Calculated properties

1. monoclinic zirconium dioxide (P21/c), Sr on the Zr site complexed with C on the O site, charge 0, on the O site with 3 Zr at 2.05 to 2.16 Å, atom: Sr with 6 O at 2.29 to 2.56 Å and 1 C at 2.76 Å, part of the defect: PBEsol ΔSCF on r2SCAN geometries (remark: such values missed their lab check, which had only other elements) core-level Sr 3d binding-energy shift (relative to Sr on Zr's site at charge -2) 1.04 eV
2. tetragonal SrTiO3 (I4/mcm), Au on Ti's site, charge -3, atom: Sr with 10 O at 2.54 to 3.13 Å and 1 Au at 2.89 Å, 2.9 Å from the defect: PBEsol ΔSCF on r2SCAN geometries (remark: such values missed their lab check, which had only other elements) core-level Sr 3d binding-energy shift (relative to the perfect crystal) -0.36 eV